DFT results

When the reactant complex of the gas-phase abstraction Al(CH3)3 + NH2 → Al(CH2)(CH3)2 + NH3 (doublet) is calculated with ωB97X-D3(BJ), the C-H bond length (bond that breaks during the reaction) is 1.09 angstrom, the C-H Mayer bond order (bond broken by the reaction) is 0.96, the nitrogen–hydrogen distance for the bond that the reaction forms is 3.27 angstrom and the bond order (Mayer) of the N–H bond formed on going from reactants to products is 0.00.

When the abstraction SiH(CH3)3(g) + CH3(g) → SiH(CH2)(CH3)2(g) + CH4(g) is calculated with ωB97X-D3(BJ), the R_C–H (reacting bond in reactant 1) is 1.10 angstrom, the MBO of the reacting C–H bond in reactant 1 is 0.93 and the Hirshfeld (stockholder) charge on the carbon atom at the site of reaction in the first reactant is -0.24 e.

We ran ωB97X-D3(BJ) on the reactant complex of the gas-phase abstraction Ir(Me-amd)(CO)2 + CH3 → Ir(CH3NC(CH3)NCH2)(CO)2 + CH4 (doublet; Me-amd: N,N'-dimethylacetamidinate) and found that its C-H bond length (bond that breaks during the reaction) is 1.11 angstrom, its C-H Mayer bond order (bond broken by the reaction) is 0.95, its carbon–hydrogen distance for the bond that the reaction forms is 3.29 angstrom and its bond order (Mayer) of the C–H bond formed on going from reactants to products is 0.00.

When the gas-phase abstraction Ti(N(CH3)2)3Cp + OH → Ti(CH3NCH2)(N(CH3)2)2Cp + H2O is calculated with ωB97X-D3(BJ), the R_C–H (reacting bond in reactant 1) is 1.11 angstrom, the MBO of the reacting C–H bond in reactant 1 is 0.95, the first reactant's Hirshfeld charge on titanium is 0.44 e and the Hirshfeld (stockholder) charge on the carbon atom at the site of reaction in the first reactant is -0.07 e.

When the gas-phase abstraction Rh(EtCp)(cod) + OH → Rh(cyclo[C(CH2CH2)CHCHCHCH])(cod) + H2O (cod: 1,5-cyclooctadiene) is calculated with ωB97X-D3(BJ), the R_C–H (reacting bond in reactant 1) is 1.10 angstrom, the MBO of the reacting C–H bond in reactant 1 is 0.97, the first reactant's Hirshfeld charge on rhodium is 0.35 e and the Hirshfeld (stockholder) charge on the carbon atom at the site of reaction in the first reactant is -0.12 e.

When the gas-phase reaction Ni(tmeda)Cl2 + O → Ni(CH3N(CH3)CH2CHN(CH3)CH3)Cl2 + OH (tmeda: tetramethylethylenediamine) is calculated with ωB97X-D3(BJ), the R_C–H (reacting bond in reactant 1) is 1.11 angstrom, the MBO of the reacting C–H bond in reactant 1 is 0.93, the first reactant's Hirshfeld charge on nickel is 0.28 e and the Hirshfeld (stockholder) charge on the carbon atom at the site of reaction in the first reactant is -0.02 e.

We ran ωB97X-D3(BJ) on the transition state of the gas-phase abstraction Rh(EtCp)(chd) + Br → Rh(cyclo[C(CHCH3)CHCHCHCH])(chd) + HBr (doublet path; chd: 1,3-cyclohexadiene) and found that its breaking C–H bond length is 1.46 angstrom, its Mayer bond order of the breaking C–H bond is 0.38, its Br···H separation in the nascent bond is 1.61 angstrom and its Br–H Mayer bond order (forming bond) is 0.62.